Simulation summary

1. BaPbSiS₄ (space group P2₁/m): r²SCAN+rVV10 shifted to the HSE06 gap refractive index at 589 nm (along b) 2.53, refractive index at 589 nm (at 46° from c) 2.59, refractive index at 589 nm (at 27° from a) 2.61
2. La₂SnO₂S₃ (space group Pnma): r²SCAN shifted to the HSE06 gap refractive index at 589 nm (along a) 2.45, refractive index at 589 nm (along b) 2.61, refractive index at 589 nm (along c) 2.40
3. CsRb₂PaS₄ (space group C2/m): r²SCAN+rVV10 shifted to the HSE06 gap refractive index at 589 nm (at 20° from a) 2.07, refractive index at 589 nm (along b) 2.27, refractive index at 589 nm (at 36° from c) 2.30
4. RbBa₂PaS₅ (space group Immm): r²SCAN+rVV10 shifted to the HSE06 gap refractive index at 589 nm (along a) 2.35, refractive index at 589 nm (along b) 2.29, refractive index at 589 nm (along c) 2.40